Computed values

compound; case; method; remark; result
the transition state of the gas-phase protolysis RuOF4 + HCOOH → RuO(HCOO)F3 + HF; singlet path; ωB97X-V; -; "abs(ν_imag) 101 cm^-1; net Hirshfeld charge on the first reactant moiety 0.01 e"
the aqueous equilibrium [Sc(H2O)7]³⁺ + C6H5O7³⁻ ⇌ [Sc(C6H5O7)(H2O)4] + 3 H2O; ligand, in any protonation state: citrate; PBE0-D3(BJ)/SMD//B3LYP-D4 with 12 explicit outer waters; "the same calculation in ωB97M-V/SMD missed its lab check; the method's mean absolute error on like measurements is 3.3 log units"; base-10 logarithm of the binding constant K at 25 °C 20.7